Computed values

[HSE] O_C defect near the polar-face SiO2/4H-SiC interface, 0.1 Å into amorphous SiO2 from interface 2 (C face, (000-1), of 4H-SiC), site bonded to 4 Si (remark: one site in one model; this method missed its lab check): transition level above valence band of 4H-SiC (+2/+1) = 1.70 eV, transition level below conduction band of 4H-SiC (+2/+1) = 1.43 eV, transition level above valence band of amorphous SiO2 (+2/+1) = 4.04 eV, transition level below conduction band of amorphous SiO2 (+2/+1) = 3.43 eV, transition level above valence band of 4H-SiC (+1/0) = 1.83 eV, transition level below conduction band of 4H-SiC (+1/0) = 1.31 eV
[ωB97M-V/C-PCM//B3LYP-D4] aqueous cleavage of the Si-Si bond of SiH(OSiH3)2-SiH3 (a cluster model of silicon's native oxide) by HF with H3O⁺, 3 more waters included explicitly, 1 mol dm⁻³ etchant with its components already associated, proceeds associatively (remark: this method missed its lab check): Gibbs energy of the reactant complex relative to the separated reactants (25 °C) = 42.3 kJ/mol, Gibbs energy of the first transition state relative to the separated reactants (Si-F forms and 2 H transfers, 25 °C) = 77.1 kJ/mol, Gibbs energy of the intermediate relative to the separated reactants (adduct, 25 °C) = 76.9 kJ/mol, Gibbs energy of the second transition state relative to the separated reactants (Si-Si breaks and H transfer, 25 °C) = 146.0 kJ/mol, Gibbs energy of the product complex relative to the separated reactants (25 °C) = -108.8 kJ/mol
[r²SCAN] missing O atom near the interface of noncrystalline SiO2 with the β-Ga2O3(-201) surface, site with 3 Ga nearest neighbours, 3.7 Å into β-Ga2O3 from interface 1 (remark: one site in one model; a nearby site is lower; a lower state of another sort isn't counted; not converged with the cell's size; the same calculation in HSE06 missed its lab check): transition level above valence band of β-Ga2O3 (+2/0) = 1.72 eV
[rev-vdW-DF2] reaction Al(CH3)Br* → AlBr* + CH3* on Al-terminated D0₂₃-ZrAl3(110) (remark: this method missed its lab check): activation barrier from the adsorbed reactant = 0.43 eV
[r²SCAN] diffusion of the interstitial N along the coincidence interface of Si-terminated NiSi2(111) with N-terminated TiN(111), 7:12 coincidence cell, rotation angle 10.9°, TiN strained by -2.8% and -2.8% (remark: this method missed its lab check; an idealized interface): segregation energy from the same defect in bulk NiSi2 (negative if bound) = -1.91 eV
[r²SCAN] amorphous Ga-Zn oxide (Ga:Zn = 1:2), O atom (bonded to 4 Zn; 3.18 Å from the defect) at interstitial H (charge -1; as a hydroxyl; nearest metals Ga at 2.4 Å, Zn at 2.4 Å, Zn at 2.5 Å, Zn at 2.6 Å and Zn at 2.7 Å) (remark: such values missed their lab check; a learned potential made the glass; metals trap two of the electrons, and in HSE06 such forms are almost never as stable as charge +1): quadrupole coupling C_Q of ¹⁷O = 2.80 MHz, field-gradient asymmetry η = 0.57
[LDA] cubic rocksalt (B1) Al0.75Sc0.25N with zinc and zirconium substituting 8.33% and 8.33% of the cations, respectively, fully relaxed, single Al28Sc12Zr4Zn4N48 SQS (remark: not checked against measurements): lattice constant a = 4.213 Å
[r2SCAN with half a core hole] amorphous InGaZnO_x (In/Ga/Zn molar ratio 2/3/1), O atom (of a hydroxyl; neighbours Ga at 1.86 Å (which has 4 O), In at 2.11 Å (6 O); H at 1.023 Å; 1.02 Å from the defect) at interstitial H (charge +1; as a hydroxyl; nearest metals Ga at 2.3 Å, In at 2.6 Å, In at 2.7 Å, In at 2.9 Å and In at 2.9 Å), 1 eV broadening applied, energy calibrant: measured ZnO peak (remark: not checked against measurements; a learned potential made the glass): peak cross-section of the O K-edge absorption (1st of 3 peaks) = 0.59 Mb, peak cross-section of the O K-edge absorption (2nd of 3 peaks) = 0.75 Mb, peak cross-section of the O K-edge absorption (3rd of 3 peaks) = 1.63 Mb
[rev-vdW-DF2] SiH2I2 adsorbed on Si-terminated MnP-type RhSi(011) (axes b < a < c) precovered with 4.4 PF3 per nm², surface cell area 1.58 nm² (remark: this method missed its lab check on clean surfaces; an adsorbed state may be short-lived; it may split as it lands; it binds differently on the clean surface): change in adsorption energy from the clean surface (positive if weaker) = 0.41 eV
[rev-vdW-DF2] AlH3Cl* → AlH2Cl* + H* on Al/Cu-terminated θ-CuAl2(101) (remark: this method puts whole depositions too far uphill): reaction energy (each species adsorbed separately) = -0.37 eV
[rev-vdW-DF2] the reaction Ru(PhEt)(chd)* + O* → Ru(chd)* + cyclo[C(CH2CH3)(O)CHCHCHCHCH]* on Ru(0001) precovered with 5.0 O per nm², 1.59 nm² cell, PhEt: ethylbenzene, chd: 1,3-cyclohexadiene (remark: this method missed its lab check on clean surfaces' barriers; only an estimate, as no saddle converged): activation barrier from the separately adsorbed reactants = 2.39 eV
[HSE06 on r2SCAN geometries] amorphous In-Ga-Zn oxide (In:Ga:Zn = 2:1:3), O atom (bonded to 4 In at 2.12 to 2.26 Å), defect-free, quenched sample 7 (remark: such values missed their lab check; a learned potential made the glass): quadrupole coupling C_Q of ¹⁷O = 2.10 MHz